We ran PBE on Au [Fm-3m] and found that its second-order elastic constant C44 is 40.97 GPa. When it is measured, the C44 is 42 GPa (fcc). When wurtzite InP [P6₃mc] is calculated with MACE-MPA-0 (machine-learned potential), the second-order elastic constant C44 is 26.49 GPa, the VRH Poisson's ratio is 0.310, the theoretical Vickers hardness (Hv, empirical model) is 4.264 GPa, the speed of sound (longitudinal, polycrystalline) is 4.758 km s⁻¹, the vt (polycrystal) is 2.495 km s⁻¹ and the ΘD (elastic) is 278.0 K. In the lab, InP (F-43m) shows a Poisson's ratio of 0.36 and a transverse speed of sound of 3.1 km/s. In the lab, InP (sphalerite, F-43m) shows a Knoop hardness of 535 kgf/mm² (H15 load). In the lab, InP (zincblende, F-43m) shows a longitudinal speed of sound of 5.13 km/s (300 K) and a Debye temperature of 321 K (0 K). We ran PBEsol on Al₃P₂Sb [P3m1] and found that its second-order elastic constant C44 is 32.36 GPa, its VRH Poisson's ratio is 0.278, its theoretical Vickers hardness (Hv, empirical model) is 5.623 GPa, its speed of sound (longitudinal, polycrystalline) is 6.183 km s⁻¹, its vt (polycrystal) is 3.431 km s⁻¹ and its ΘD (elastic) is 399.2 K. When NbPbS₂ [P6₃/mmc] is calculated with r²SCAN, the second-order elastic constant C44 is 7.62 GPa and the VRH Poisson's ratio is 0.336. When Co₇Si₄ [P-6m2] is calculated with MACE-MPA-0 (machine-learned potential), the second-order elastic constant C44 is 59.23 GPa, the VRH Poisson's ratio is 0.347, the speed of sound (longitudinal, polycrystalline) is 6.730 km s⁻¹, the vt (polycrystal) is 3.259 km s⁻¹ and the ΘD (elastic) is 484.0 K. When MnOsPtGa [R3m] is calculated with PET-OMat-S (machine-learned potential), the second-order elastic constant C44 is 61.37 GPa, the VRH Poisson's ratio is 0.342, the speed of sound (longitudinal, polycrystalline) is 4.498 km s⁻¹, the vt (polycrystal) is 2.203 km s⁻¹ and the ΘD (elastic) is 303.1 K. We ran SevenNet-0 (machine-learned potential) on MgCoO₂ [P3m1] and found that its second-order elastic constant C44 is 27.36 GPa. When MgHg2S2Se [P3m1] is calculated with SevenNet-l3i5 (machine-learned potential), the second-order elastic constant C44 is 12.95 GPa, the VRH Poisson's ratio is 0.353, the speed of sound (longitudinal, polycrystalline) is 3.347 km s⁻¹, the vt (polycrystal) is 1.595 km s⁻¹ and the ΘD (elastic) is 178.1 K.